[transition-state theory on r²SCAN+rVV10 (no better than guessing on published processes)] NH2/NH-terminated a-Si3N4 (4.3 and 4.3 nm⁻², respectively) versus OH-terminated a-SiO2 (4.1 nm⁻²), initial uptake of HfCl4 after the inhibitor acetylacetone (enol) (100 Pa; a layer with a one-molecule gap in each cell wherever it stays), under 10 Pa of precursor (remark: this method missed its lab check on sticking probabilities; first steps on ideal surfaces, not a film's selectivity; one patch of a glass that a learned potential made; the slab has a lower form; this approach missed its lab check on selectivity; uptake on Si3N4 may be too high): log10 of the uptake rate on Si3N4 over that on SiO2 (150 °C) = 0.0, log10 of the uptake rate on Si3N4 over that on SiO2 (250 °C) = 0.0, log10 of the uptake rate on Si3N4 over that on SiO2 (350 °C) = 0.0